Calculated properties

| crystal | space group | functional | remark | result |
|---|---|---|---|---|
| cubic Lu2Ti2O7(100)/monoclinic BiVO4(010) interface | - | r2SCAN+rVV10 with HSE06 band edges | - | valence offset (film less substrate) 0.427 eV; conduction offset (film less substrate) 1.56 eV |
| P-6m2 MoP(10-10) on Fm-3m Mg2Ge(111) | - | r2SCAN+rVV10 | this method failed a lab check: work of separation | work of separation 1.15 J/m² |
| rhombohedral KNdTe2(10-11)/rhombohedral InSe(0001) interface, coincidence cell 2 | - | r2SCAN+rVV10 with HSE06 band edges | 4f levels left out | valence offset (film less substrate) 0.800 eV; conduction offset (film less substrate) 1.27 eV |
| Ni9Si2Sn | P4/mmm | r²SCAN | - | density 8.75 g/cm³; energy above competing phases 16 meV/atom; cohesive energy 4.86 eV/atom; states at Fermi level 0.42 per eV per atom |